Simulation summary

1. Li2Mg6Pd (P-3m1): r2SCAN meta-GGA nearest neighbours (Mg–Pd) 2.72 Å, nearest neighbours (Li–Mg) 2.76 Å, nearest neighbours (Mg–Mg) 2.89 Å
2. C12H8Hg2I4N6 (P-1): r2SCAN+rVV10 electron mass (at 2° from [1−10]) 24 m_e
3. La2Pd3AuSn4 (P-4m2): r2SCAN meta-GGA states at the Fermi level per eV per atom of its element (La 5d) 0.71, states at the Fermi level per eV per atom of its element (La 4f) 0.10, states at the Fermi level per eV per atom of its element (Pd 4d) 0.22, states at the Fermi level per eV per atom of its element (Au 5d) 0.10, states at the Fermi level per eV per atom of its element (Sn 5s) 0.057, states at the Fermi level per eV per atom of its element (Sn 5p) 0.39
4. Rb2NbOCl5 (I4mm): r2SCAN+rVV10 shifted to the HSE06 gap refractive index at long wavelengths 1.82, electronic permittivity 3.30, refractive index at 589 nm 1.87, birefringence at long wavelengths 0.037, birefringence at 589 nm 0.061, Abbe number 21
5. Au4BiSn5 (Immm): r2SCAN meta-GGA magnetic moment 0.00 μB per atom
6. Mn3O16P4V (Pm): r2SCAN+U density 3.57 g/cm³
7. CdCeO8Pa2 (I-4m2): r2SCAN meta-GGA mean Bader basin volume (Ce) 14.9 Å³, mean Bader basin volume (Cd) 13.5 Å³, mean Bader basin volume (Pa) 15.0 Å³, mean Bader basin volume (O) 12.3 Å³
8. Mg2Pt3Sc (P4/mmm): r2SCAN meta-GGA field gradient Vzz (Sc) 1.65 ×10²¹ V/m², field gradient's asymmetry (Sc) 0.00, quadrupole coupling size (Sc) 8.76 MHz, highest NQR line (Sc) 1.88 MHz, field gradient Vzz (Mg) 0.45 ×10²¹ V/m², field gradient's asymmetry (Mg) 0.00